Simulation summary

We ran r²SCAN on trigonal Ca₂Pd₆Sn [P3̄m1, No. 164] and found that its E_form is -0.62 eV per atom.
When tetragonal Hf₂Ni₂Sn [P4₂/mnm, No. 136] is calculated with r²SCAN+rVV10 (remark: doubtful: it includes the strain energy of another functional's geometry), the E_form is -0.60 eV per atom.
We ran MACE-MPA-0 (machine-learned potential) on monoclinic LaTaO4 [P21/c] and found that its E_form is -3.44 eV per atom.
When Ag3Te [I4/mmm] is calculated with HSE (remark: doubtful: it includes the strain energy of another functional's geometry), the E_form is -0.04 eV per atom.
We ran GGA-PBEsol on SrLaCo [Cmcm] and found that its E_form is 0.02 eV per atom.
We ran rVV10 on monoclinic ordered Sb₂S₁.₅Te₁.₅ [P2/m, No. 10] and found that its E_form is -0.20 eV per atom.
When Sr4Hf2Ti2O11 [Pm] is calculated with GGA-PBEsol, the E_form is -3.17 eV per atom.
When PdNi2B [Cmcm] is calculated with HSE (remark: doubtful: it includes the strain energy of another functional's geometry), the E_form is -0.19 eV per atom.
When a two-dimensional (2D) nanosheet of trigonal TaSeTe [P3m1, No. 156] (1L) is calculated with r²SCAN+D3(BJ), the E_form is -0.52 eV per atom.
When monoclinic Fe₅Co₄Ge [C2/m, No. 12] is calculated with GGA-PBEsol, the E_form is -0.09 eV per atom.
We ran r²SCAN+SOC on Mg3In2Ga [Cmmm] (remark: doubtful: it includes the strain energy of another functional's geometry) and found that its E_form is -0.12 eV per atom.
We ran r²SCAN on orthorhombic ordered Mg₀.₅Zn₀.₅S [Pmc2₁, No. 26] and found that its E_form is -1.31 eV per atom.